First-principles data

Calculations on the C_i defect in Ni3TbB2 (space group P6/mmm) with DFT-r2SCAN (remark: 4f moments left out) yield a net spin moment change of the simulation cell after inserting one carbon atom of 0.00 μB.